Computed values

r²SCAN gives indium on the iron site (InFe) (next to 4 Fe and 4 Ge) in D03 Fe3Ge (doped with 16.7% indium) a density of states N(E) averaged over approximately E_F ± 0.4 eV of 0.563 states/eV per atom, a spin polarisation in the vicinity of the Fermi level of -48.30 %, a net spin magnetic moment per cell of 12.38 Bohr magnetons and a largest local magnetic moment (spin contribution) of 2.672 Bohr magnetons.
BEEF-vdW gives a neutral palladium vacancy defect (VPd) (site 5 of 5) in tetragonal Pd12AuIn3 in P4/mmm, #123 (32 atoms/cell) a density of states N(E) averaged over approximately E_F ± 0.4 eV of 0.761 states/eV per atom.
WC gives orthorhombic TaVCo in Ima2, #46 a density of states N(E) averaged over approximately E_F ± 0.4 eV of 1.127 states/eV per atom.
rev-vdW-DF2 predicts that neutral niobium on the ruthenium site (NbRu) (next to 1 Nb, 3 Ta and 4 Ti) in trigonal Ti3Ta2NbRu6 in P-3m1, #164 (36 atoms/cell) has a density of states N(E) averaged over approximately E_F ± 0.4 eV of 0.856 states/eV per atom.